With r²SCAN+rVV10, we obtain for Tl3NdY2Se6 [C2/m] a NN Y–Se separation of 2.87 Å, a NN Nd–Se separation of 2.95 Å and a NN Tl–Se separation of 3.26 Å. Calculations on Mg2Rh4Zn2B [I4/mmm] with r²SCAN yield a NN Rh–B separation of 2.03 Å, a NN Zn–B separation of 2.10 Å and a NN Mg–Rh separation of 2.75 Å.